DFT results

surface-fluorinated bixbyite In2O3(111) (F coverage: 3.4 atoms/nm²), ligand transfer F* + AlCl(CH3)2 → CH3* + AlFCl(CH3), which hands CH3 to a top In atom (originally bonded to 3 O and 3 F; already with 1 CH3 in place of as many F), A = 1.78 nm² per surface cell; RPBE//r²SCAN+rVV10 (remark: not checked against measurements; the ligand ends on another atom); reaction energy from the separated reactants to the separated products: -0.25 eV
bare Cu(111), N atom (in H3N2; bonded to 2 H and N, and to Cu of the surface) of the adsorbed product of the step N2H4 → NHNH2* + H* (N2H4 dissociates at a bond to H), coverage 1.14 per nm²; PBEsol ΔSCF on r²SCAN+rVV10 geometries (remark: the product may have lower forms); N 1s binding energy (referenced to the Fermi level, calibrated to one measured line): 400.26 eV
TiSi2O6 (amorphous), one CO2 molecule, at one cell's bottleneck, in a ring of 2 Ti, 4 Si and 6 O atoms, centred 2.3 Å from the nearest atom of the undisturbed glass, closest contact C to O 2.51 Å; PBE0-D3(BJ) on r²SCAN+rVV10 geometries (remark: not checked against measurements; a learned potential made the glass; bonds of the glass change; for the intact gas, which may also react with the glass); activation energy for permeation, from the gas phase to the top of the easiest path through the glass: 1.02 eV; diffusion barrier (highest point on the lowest-barrier path through the glass, relative to the lowest-energy site): 1.50 eV
CaF2(111), reaction Ca* + 2 F* + PMe3(g) → Ca vacancy + CaF2(PMe3)(g) at a top Ca atom (originally bonded to 7 F), A = 1.52 nm² per surface cell; r²SCAN+rVV10 (remark: not checked against measurements); net reaction energy per atom removed: 5.67 eV
Ca/W co-substituted Pca2₁ ZrO2 (Ca on 6.25% of cation sites, W on 6.25% of cation sites), zero stress, one Zr28Ca2W2O64 SQS supercell, coherent switching path through the t-phase; r2SCAN (remark: the same calculation in r2SCAN+rVV10 missed its lab check; real films switch at far lower fields); Ec,int from the path's maximum slope, forward direction: 4.8 MV/cm; intrinsic coercive field for backward switching, from the steepest slope of the energy path: 4.7 MV/cm
protonolysis reaction InF3(g) + CH3SH(g) → In(CH3S)F2(g) + HF(g); ωB97X-D3(BJ); r_In–S (new bond in product 1): 2.32 angstrom; BO_Mayer(In–S) of the new bond in product 1: 1.18; Hirshfeld stockholder charge on the first product's indium atom: 0.77 e; interatomic distance R(H-F) of the newly created bond in the second product: 0.93 angstrom; MBO of the newly formed H–F bond in product 2: 0.97
H3PO4-induced splitting of ScF2(H2O)-OSc(OH)2(H2O) (Sc2O3 model cluster) at its Sc–O bond under aqueous conditions, pathway with the entering group first bound to the metal, at 1 M etchant with 3 more explicit waters; r²SCAN-D4/SMD//B3LYP-D4 (remark: this method missed its lab check; in ωB97M-V/SMD it lies below a neighboring minimum, so is no barrier from that side; includes the metal's uptake of water; the metal may hold too few waters; forms with a further bridge, which can be much lower, were left out); free energy of the hydrogen-transfer transition state TS2 with respect to the isolated reactants at 25 °C: -131.2 kJ mol⁻¹
Nb self-diffusion along the Σ3 (112)[1-10] symmetric tilt grain boundary in bcc Nb; r2SCAN (remark: this method missed its lab check); Nb vacancy migration energy along [1-10]: 0.61 eV; Nb vacancy migration energy along [11-1]: 0.40 eV; Em^SIA along [11-1] for Nb: 0.00 eV
C (carbon) in Fd-3m, no. 227, Ge-S pair (Ge_C–S_C), charge -1, spin 1/2, about Cs symmetry, nucleus: C with 4 C at 1.50 to 1.58 Å, 1.5 Å from the atom with the most spin; r²SCAN on HSE06 geometries; spin-up minus spin-down electron count in the atom's Voronoi cell: 0.007 electrons
lanthanum and niobium co-doped HfO2, antipolar orthorhombic phase (Pbca), at 6.25% and 6.25% of cation sites, respectively, Hf28La2Nb2O64 SQS supercell, one configuration, matched to the polar phase's (001) plane at 0% biaxial strain, own lowest-energy orientation; r²SCAN+rVV10; volume per cation: 33.46 Å3; in-plane film stress, averaged over the two in-plane directions (tensile > 0): -0.3 GPa
substitutional nitrogen (N_O) with additional hydrogen near the a-Al2O3/a-InGa3Zn2O8 heterointerface, distance from interface 1 into the amorphous InGa3Zn2O8: 6.3 Å; HSE06 (remark: one site in one model); net spin moment, q = +3: 1 μB; largest Hirshfeld atomic magnetic moment, on N, in charge state +3: 0.61 μB
the aqueous cleavage of the Si-Si bond of Si(SiH3)2F-SiH3 (a cluster model of silicon) by HF2⁻ with NH4⁺, 3 further explicit waters, etchant at 1 mol/L, its parts already together, associative path; r²SCAN-D4/SMD//B3LYP-D4 (remark: this method missed its lab check); ΔG(separated reactants → reactant complex) at 25 °C: 13.6 kJ mol⁻¹; ΔG of the adduct intermediate with respect to the separate reactants at 25 °C: 18.4 kJ mol⁻¹; Gibbs free energy of TS2 (Si–Si cleavage with 2 H transfers) relative to the separated reactants at 25 °C: 82.2 kJ mol⁻¹; relative Gibbs energy of the post-reaction complex (25 °C, separated reactants as zero): -78.2 kJ mol⁻¹
CH2CH2I* on Ir(111) with C5H5 preadsorbed at 1.9 nm⁻², lateral cell area: 1.61 nm²; r²SCAN+rVV10//rev-vdW-DF2 (remark: the same calculation in rev-vdW-DF2 missed its lab check on clean surfaces; the layer has a lower arrangement that the search missed); formation energy w.r.t. CH4(g) + HI(g) + H2(g): 0.59 eV
distorted cubic TaN(100) without adsorbates, Si atom (in I2Si; bonded to 2 I, and to Ta of the surface) of reacted SiI4 (split into I2Si (on Ta) and 2 × I (on Ta)), surface coverage 0.65 nm⁻²; PBEsol ΔSCF on r²SCAN+rVV10 geometries (remark: not checked against measurements; the thin slab distorts; the surface is metastable, as it has a lower form; the slab is probably too thin, so it may be 0.4 eV off; other products may be lower); XPS chemical shift of Si 2p3/2 vs. Si bonded to 4 I in SiI4(g) (adsorbate-free surface work function added): -5.38 eV
rock-salt magnesia, Ga-Sc pair (Ga_Mg–Sc_Mg), lowest-energy configuration for each charge state; DD-r²SCAN (remark: not checked against measurements); relaxation volume for q = -1, EF at the VBM: 19.0 Å3; relaxation volume (charge state -1, electron reservoir at the CBM): 8.6 Å3
amorphous SiO2 (4.1 F nm⁻²), ligand transfer F* + GeCl4 → Cl* + GeFCl3, which hands Cl to a top Si atom (originally bonded to 3 O and 1 F), A = 1.45 nm² per surface cell; rev-vdW-DF2//r²SCAN+rVV10 (remark: r2SCAN+rVV10 missed its lab check on barriers; one patch of a glass that a learned potential made; the surface is metastable, as it has a lower form); E(TS) − E(adsorbed state): 1.99 eV; transition state energy with respect to the separated reactants: 1.53 eV; Ea,rev (from the adsorbed products): 0.82 eV; overall energy barrier, desorption included (largest energy rise from any state to any later state): 1.99 eV